## Li3V3NbO8 in C2/m, biaxially strained by -1.5% in the (001) plane
DFT-PBEsol results
cell parameter a: 9.779 Å
length of lattice vector b: 5.654 Å
lattice parameter c: 5.989 Å
calculated density: 4.708 g cm⁻³
average nearest-neighbour interatomic distance: 2.026 Å
min. O–1NN distance: 2.004 Å

## Ge2SbAuTe5 in P3m1
rev-vdW-DF2 results
cell parameter a: 4.232 Å
lattice parameter c: 16.03 Å
calculated density: 7.362 g cm⁻³
average nearest-neighbour interatomic distance: 2.940 Å

## HfTi2IrSi4 in Pm, biaxially strained by +2.4% in the (001) plane
DFT-r2SCAN results
cell parameter a: 5.105 Å
length of lattice vector b: 3.868 Å
lattice parameter c: 6.185 Å
calculated density: 7.873 g cm⁻³
average nearest-neighbour interatomic distance: 2.539 Å
min. Hf–1NN distance: 2.662 Å

## BaCaNb2O6 in P4/mmm, biaxially strained by -1% in the (001) plane
DFT-PBEsol results
cell parameter a: 3.992 Å
lattice parameter c: 8.107 Å
calculated density: 5.903 g cm⁻³
average nearest-neighbour interatomic distance: 2.160 Å
min. Nb–1NN distance: 1.977 Å
largest Nb–ligand distance in the first coordination shell: 2.076 Å